First-principles data

| Formula | Symmetry | Method | Enthalpy of formation [eV atom⁻¹] |
|---|---|---|---|
| PdRuSi2 | P4/mmm, #123 | PBE | -0.39 |